Simulation summary

Formula  Theory  Remark  Result
film of hexagonal Dy(10-10) on rhombohedral CuAlO2(01-12)  r²SCAN+rVV10  this method failed a lab check: work of separation  work of interfacial separation 1.81 J/m2
film of body-centered cubic Ta(111) on apatite Ca5P3O12F(0001)  r²SCAN+rVV10  this method failed a lab check: work of separation  work of interfacial separation 1.35 J/m2
film of orthorhombic ZnSiN2(010) on rhombohedral RhF3(01-12)  r²SCAN+rVV10  -  work of interfacial separation 2.46 J/m2; shortest interfacial contact distance 1.71 Å; interfacial dipole -1.34 eV
ZrO2(001) (baddeleyite type)/Cu3Au(111) interface  r²SCAN+rVV10  this method failed a lab check: a work of adhesion's change between two substrates  work of separation (WoS) 0.90 J/m2; Wad (capped at 2γ_metal) 0.90 J/m2; contact angle 116 deg
film of 6H SiC(0001)B on rhombohedral B6P(0001)  r²SCAN+rVV10  -  work of interfacial separation 5.99 J/m2; shortest interfacial contact distance 1.59 Å; interfacial dipole -0.37 eV
film of cubic TaIr3(110) on orthorhombic Nb3B4(001)  r²SCAN+rVV10  -  work of interfacial separation 5.07 J/m2; shortest interfacial contact distance 2.38 Å; V_CPD 0.59 eV
Pm-3m HoHg(110) on P42/mmc PtS(101)  r²SCAN+rVV10  this method failed a lab check: work of separation  work of interfacial separation 2.72 J/m2
film of cubic LaH2(110) on MgCu2-type YNi2(110)  r²SCAN+rVV10  -  work of interfacial separation 2.13 J/m2; shortest interfacial contact distance 1.56 Å; V_CPD -2.23 eV
R-3m Ba3Nb2O8(0001) on Fd-3m ZnGa2O4(111)  r²SCAN+rVV10  -  work of interfacial separation 2.19 J/m2; shortest interfacial contact distance 1.92 Å; interfacial dipole -2.40 eV
film of tetragonal NbAs(103) on monoclinic HfTe3(001)  r²SCAN+rVV10  -  work of interfacial separation 0.59 J/m2; shortest interfacial contact distance 2.80 Å; V_CPD -0.20 eV
film of CsCl-type HoMg(110) on hexagonal V2AlC(0001)  r²SCAN+rVV10  -  work of interfacial separation 3.23 J/m2; shortest interfacial contact distance 2.73 Å; V_CPD -1.06 eV
film of tetragonal VNi3(112) on triclinic Te3SeO8(001)  r²SCAN+rVV10  this method failed a lab check: work of separation  work of interfacial separation 2.48 J/m2
Pm-3n W(110) on P-6m2 NbN(10-10)  r²SCAN+rVV10  -  work of interfacial separation 4.20 J/m2; shortest interfacial contact distance 1.94 Å; V_CPD -0.87 eV
R-3m CsICl2(01-12) on P4/nmm SnO(001)  r²SCAN+rVV10  -  work of interfacial separation 0.17 J/m2; shortest interfacial contact distance 3.22 Å; interfacial dipole -0.05 eV
film of tetragonal AlGaAs2(112) [zincblende (110)] on orthorhombic Bi2GeO5(100)  r²SCAN+rVV10  -  work of interfacial separation 1.50 J/m2; shortest interfacial contact distance 1.83 Å; interfacial dipole 0.03 eV
Pnma Pt2Ge3(100) on P4/nmm NaMgAs(101)  r²SCAN+rVV10  this method failed a lab check: work of separation  work of interfacial separation 1.23 J/m2